Computed values

At the RPBE//rev-vdW-DF2 level, the reaction N2O* → N2* + O* on Rh(111) precovered with 1.9 acac per nm² (1.57 nm² cell, acac: acetylacetonate) shows a reverse activation energy relative to the separately adsorbed products of 2.63 eV and an E_TS − E(gas-phase reactant) of 0.52 eV.

According to r²SCAN+rVV10//rev-vdW-DF2, the dissociation of adsorbed HCHO into adsorbed CH2 and O on Ir(111) at an EtCp precoverage of 1.9 nm⁻² (cell cross-section 1.61 nm^2) (remark: the same calculation in rev-vdW-DF2 missed its lab check on clean surfaces' barriers; an adsorbed state may be short-lived) has a reverse activation energy relative to the separately adsorbed products of 1.20 eV.

At the r²SCAN+rVV10//rev-vdW-DF2 level, the reaction Ti(cyclo[CCHCHCHCH])* → Ti* + cyclo[CCHCHCHCH]* on Al-terminated γ-TiAl(110) precovered with 15.3 Al per nm² (1.37 nm² cell) (remark: the same calculation in rev-vdW-DF2 missed its lab check on clean surfaces' barriers; the energy of spin polarization is rev-vdW-DF2's; the barrier may be far too high, as the path may not begin at the reactant's lowest pose; only an estimate, as no saddle converged; the slab's lower magnetic state isn't used) shows a reverse activation energy relative to the separately adsorbed products of 0.22 eV.

According to optB88-vdW//rev-vdW-DF2, HCHO(a) → HCO(a) + H(a) on Ru(0001) precovered with 1.3 2,4-dimethylpentadienyl/nm² (1.59 nm² cell, dmpd: 2,4-dimethylpentadienyl) (remark: the same calculation in rev-vdW-DF2 missed its lab check on clean surfaces' barriers; an adsorbed state may be short-lived) has a reverse activation energy relative to the separately adsorbed products of 0.69 eV.

At the r²SCAN+rVV10//rev-vdW-DF2 level, HCl(ads) → Cl(ads) + H(ads) on NbSi2(10-12) (Si termination) with 9.1 Cl nm⁻² preadsorbed (cell cross-section 1.53 nm^2) (remark: the same calculation in rev-vdW-DF2 missed its lab check on clean surfaces' barriers; the surface itself rearranges; the layer rearranges into a higher form than its reference, and a lower one may exist; the layer rearranges into a lower form than its reference; the layer has a lower arrangement that the search missed; counts from the reactant's rearranged layer; the search may have missed a lower arrangement of the layer; may include a further rebuilding of the surface) shows a reverse activation energy relative to the separately adsorbed products of 2.28 eV.

At the rev-vdW-DF2 level, the formation of SiH2Cl* and H* from SiH3Cl* on the Co/Si-terminated CoSi(100) slab with CO preadsorbed at a surface density of 3.4 nm⁻² (cell cross-section 1.17 nm^2) (remark: this method missed its lab check on clean surfaces' barriers) shows a reverse activation energy relative to the separately adsorbed products of 0.45 eV and an E_TS − E(gas-phase reactant) of -1.35 eV.

According to optB88-vdW//rev-vdW-DF2, I elimination from adsorbed SiH2I2 to adsorbed SiH2I on Si-terminated IrSi(011) (lattice axes b < a < c) carrying 7.6 preadsorbed Si/nm² (cell cross-section 1.57 nm^2) (remark: the same calculation in rev-vdW-DF2 missed its lab check on clean surfaces' barriers; the surface itself rearranges; DFT didn't follow the whole path) has a reverse activation energy relative to the separately adsorbed products of 1.23 eV.

According to RPBE//rev-vdW-DF2, the conversion of one adsorbed N2H4 to 2 adsorbed NH2 species on the molybdenum (110) surface precovered by N(CH3)2 at an areal density of 4.5 per nm² (cell cross-section 1.12 nm^2) (remark: the layer rearranges into a higher form than its reference, and a lower one may exist; the barrier may be too high, as the path starts above the reactants' lowest state) has a reverse activation energy relative to the separately adsorbed products of 3.51 eV.